First-principles data

Mn₃Si [P6₃/mmc], on the lattice of Mn3Ge
functional: LDA
magnetization M: 0.46 μB per atom

Mn7Ga2O6 [C2/m]
functional: vdW-DF-C09
density of states within about 0.4 eV of the Fermi energy: 0.534 states/eV per atom
spin polarisation near the Fermi level: -6.08 %
largest atomic spin magnetic moment: 3.839 μB

Al₅NiTiW [P2], -1.5% uniaxial strain along [010]
functional: PBEsol
R(589 nm): 46.88 %
n at 589 nm: 3.420
optical constant k at λ = 589 nm: 2.493
n at 193 nm: 1.567
optical constant k at λ = 193 nm: 2.880

S₄Se₂Ta₂W [P6̄m2]
functional: r²SCAN+rVV10
density of states within about 0.2 eV of the Fermi energy: 0.567 states/eV per atom

BeCd₃SSe₃ [P3m1]
functional: r2SCAN
lowest zone-centre optic mode frequency (negative when imaginary): 24.26 cm^-1

Cd₂MgNi₂O₅ [Cm]
functional: LDA
remark: doubtful: it includes the strain energy of another functional's geometry
formation energy: -1.36 eV per atom

PbPd [Pnma]
functional: r2SCAN
computed energy gap: 0.00 eV

AlC₂Nb₄ [R3̄m]
functional: PET-MAD-S 1.6 (machine-learned potential)
lowest zone-centre optic mode frequency (negative when imaginary): 61.34 cm^-1